{"formula": "Cd4Mg3ZnS2Te6", "sg": "Cm, No. 8", "xc": "PBEsol", "hole effective mass (harmonic mean over directions) [m0]": 0.294, "enthalpy of mixing ΔH_mix from the P3m1 end members Cd2Zn2STe3 and Cd2Mg2STe3 [meV/atom]": -20.61}
{"formula": "HgB2C8N8", "sg": "P-3m1, No. 164", "case": "neutral Vac_B, 38-atom cell", "xc": "DD-RSH-CAM", "remark": "doubtful: the run may have ended in a false, metastable or unconverged electronic or spin state", "calculated electronic gap between occupied and empty levels [eV]": 4.709}
{"formula": "(010) AuTe2Cl surface", "sg": "Cm, No. 8", "case": "6.0 Å film", "xc": "HSE06", "remark": "doubtful", "WF [eV]": 5.62}
{"formula": "MgIr4", "case": "(110) film, about 13 Å thick ({210} on the underlying cubic axes), with Pt for the outermost Ir", "xc": "MS-PBEl", "electronic density of states near the Fermi level (within about 0.2 eV) [states/eV per atom]": 0.973}
{"formula": "Mg2In9Bi", "sg": "P4/mmm", "case": "Ca substituting for Mg, 1 in 4", "xc": "PBEsol", "electronic density of states near the Fermi level (within about 0.4 eV) [states/eV per atom]": 0.441}
{"formula": "MgLaSn6", "sg": "P4/mmm, No. 123", "case": "neutral Mg_La, 32-atom cell", "xc": "vdW-DF2", "electronic density of states near the Fermi level (within about 0.4 eV) [states/eV per atom]": 0.471}
{"formula": "(11-20) Ti2InN surface", "sg": "R3m, No. 160", "case": "6.1 Å film", "xc": "LDA", "WF [eV]": 3.63}
{"formula": "Ba4IrS6", "sg": "R-3c", "xc": "MACE-MPA-0 (machine-learned potential)", "volume per atom [Å³ per atom]": 28.0}
{"formula": "La5Ga4Al", "sg": "P4/mmm", "case": "(101) surface, 10.9 Å film", "xc": "HISS", "WF [eV]": 3.22}
{"formula": "ilmenite cadmium metastannate", "sg": "R-3, No. 148", "case": "neutral C_i, 40-atom cell", "xc": "SOGGA11", "calculated largest energy gap near the Fermi level [eV]": 2.071, "calculated electronic gap between occupied and empty levels [eV]": 0.026, "measured": "undoped CdSnO3 (ilmenite, R-3): band gap 3.07 eV"}
{"formula": "Sb6SeTe8", "sg": "C2/m", "case": "sheet, 2 layers", "xc": "HISS", "calculated Eg [eV]": 0.86}
{"formula": "trimanganese dinitride (Mn3N2)", "sg": "P4/mmm, No. 123", "case": "Cu_Mn (5-fold site), 1 in 24", "xc": "HSEsol", "total spin moment ms of the cell [Bohr magnetons]": 4.894, "largest local spin magnetic moment μ_spin [Bohr magnetons]": 3.835}